rev-vdW-DF2 predicts that the band of the bend of OH bonded to Si (the 3rd highest in wavenumber of 3 such; one mode per cell) at the reacting site before the step O-H* + O-Si(nPr)Cl2* → (O)2Si(nPr)Cl* + HCl (earlier: Si(nPr)Cl3 binds at O-H and loses Cl as HCl) on amorphous SiO2 with a surface OH density of 4.1 nm⁻² (1.5 nm² cell) (remark: such values missed their lab check in r2SCAN+rVV10; one small patch, and a learned potential made the glass) has a harmonic vibrational wavenumber ν̃ of 871 1/cm.